First-principles data

- SiTe₂ in Fdd2, temperature: 900, bands: hse06, carriers: electrons, doping: 19: strained cells' levels (r2SCAN, without spin-orbit coupling) electron DP constant 0.5 eV
- Ca6Ta7N14 in R-3, (10-11) surface: DFT (PBEsol) electron work function 2.65 eV
- Cu₂BaKSb₂ in Pnnm: r2SCAN+rVV10 crystal density 5.30 g/cm3, formation energy with respect to competing phases 52 meV/atom, E_coh per atom 3.39 eV atom⁻¹, N(EF) 0.24 per eV per atom
- Tm₃S₄ in C2/m: r2SCAN+rVV10 mean atomic volume 22.6 Å^3/atom
- TiPt₂O₆ in P4₂/mnm, temperature: 300: r2SCAN+U κL along c at room temperature (r2SCAN+U, phonon BTE) 36.37 W/mK
- chalcopyrite CdSiAs₂, temperature: 300, grain: 50: r2SCAN meta-GGA phonon thermal conductivity along the c axis at room temperature from r2SCAN Boltzmann transport calculations 7.16 W/mK, proportion of κ_lat remaining with grain-boundary scattering in 50 nm grains at room temperature (r²SCAN meta-GGA) 31 %
- Cu₃ThLaBaSb₄ in I2₁2₁2₁: HSE06 hybrid DFT calculated energy band gap 0.28 eV
- HfNa₁₂O₆ in R3̄: r2SCAN meta-GGA bulk modulus B 23 GPa
- corundum-type In₂O₃: r2SCAN meta-GGA formation enthalpy -1.83 eV atom⁻¹; vs experiment: formation enthalpy = -925.92 kJ/mol (α, 298 K)
- Ta₇Cu₆LuO₂₂ in C2, temperature: 300: HSE06 hybrid DFT lattice thermal conductivity along the c axis at room temperature (BTE, HSE06) 2.51 W/mK
- VNiSi₂O₇ in P1: r2SCAN+U maximum local magnetic moment 1.71 μ_B, magnetization 0.00 T, energetic preference for ferromagnetism over the lowest-lying alternative ordering -2 meV per magnetic atom
- SrRh2O4 in Pnma: r2SCAN meta-GGA crystal density 7.38 g/cm3, formation energy with respect to competing phases -36 meV/atom, E_coh per atom 5.04 eV atom⁻¹
- La2Y5Ac4ScO18 in P21/c: r2SCAN, of the electrons alone, at long wavelengths refr. index 2.057, birefringence magnitude 0.040
- CuGaGe2P4 in I-42m: r2SCAN+rVV10 r2SCAN-BTE phonon thermal conductivity at room temperature, maximised over all directions 59.57 W/mK, increase in lattice thermal conductivity on isotopic purification at room temperature (dispersion-corrected r2SCAN) 10.3 %
- SnTe₂ in P3̄m1: G0W0 from r2SCAN τe at 2 eV (G₀W₀) 3.4 fs, hot-electron inelastic mean free path at 2 eV calculated with G0W0 1.5 nm, hot-electron inelastic mean free path at 5 eV calculated with G0W0 1.9 nm, G0W0 hole lifetime at 2 eV 2.4 fs, inelastic mean free path (IMFP) of 2 eV holes from G₀W₀ 1.5 nm
- β-NaFeO2-type GaLiS₂: HSE06 hybrid DFT calculated energy band gap 4.23 eV; vs experiment: band gap = 4.15 eV
- ZrCu₃O₄ in C2/m: r2SCAN+U magnetic moment per atom 0.00 μB per atom
- BiLaTe in P4/nmm: r2SCAN meta-GGA magnetic moment per atom 0.00 μB per atom
- AgZn2BO4 in I-42m: Boltzmann equation in r2SCAN off-diagonal fraction κOD/κL at room temperature (BTE, r2SCAN) 3.16 %, r2SCAN Boltzmann-transport lattice thermal conductivity anisotropy (highest/lowest direction) at room temperature 1.37, κ_lat along the lowest-conductivity axis (T = 300 K, BTE, r²SCAN) 5.29 W/mK, mean relative phonon linewidth at room temperature (r2SCAN) 2.0 %, average lattice thermal conductivity at room temperature (r2SCAN) 6.59 W/mK
- Ir₉In₇S₂₄ in C2/m: r2SCAN+rVV10 mean atomic volume 20.4 Å^3/atom
- SnIn₂Te₃ in Immm: r2SCAN+rVV10 crystal density 6.65 g/cm3, formation energy with respect to competing phases 46 meV/atom, E_coh per atom 3.03 eV atom⁻¹, N(EF) 0.47 per eV per atom
- YSi₂ in P6/mmm, (112̄0)-oriented surface: r2SCAN meta-GGA surface formation energy 0.64 J m⁻²
- Al₄CuNi in P4/mmm, (211)-oriented surface, nonmagnetic calculation: r2SCAN meta-GGA electron work function 3.99 eV
- BiSn₄ in R3̄m, (011̄8)-oriented surface: r2SCAN meta-GGA surface formation energy 0.40 J m⁻²